Simulation summary

HSE06 on r²SCAN geometries gives a hydroxyl's H at an O vacancy holding two H (charge +2) in a-InGaZnO4 cooled at a rate of 3 × 10¹² K/s (remark: such values missed their lab check, which had only other elements; a learned potential made the glass; some sites include a lasting rearrangement of the glass) a ²H quadrupole coupling e²qQ/h (C_Q), average magnitude over 8 sites of 0.239 MHz, a min abs(C_Q) for ²H over 8 sites of 0.147 MHz, a ²H nuclear quadrupole coupling constant C_Q (absolute value, maximum over 8 sites) of 0.296 MHz and a 1σ width of the distribution of ²H quadrupolar coupling (C_Q) magnitudes over 8 sites of 0.048 MHz. r²SCAN predicts that a hydroxyl's H at an O vacancy holding two H (charge +2) in amorphous Ga-Zn-O with Ga:Zn = 5:1 (remark: such values missed their lab check, which had only other elements; a learned potential made the glass) has a ²H quadrupole coupling e²qQ/h (C_Q), average magnitude over 8 sites of 0.210 MHz, a min abs(C_Q) for ²H over 8 sites of 0.075 MHz, a ²H nuclear quadrupole coupling constant C_Q (absolute value, maximum over 8 sites) of 0.275 MHz and a 1σ width of the distribution of ²H quadrupolar coupling (C_Q) magnitudes over 8 sites of 0.067 MHz.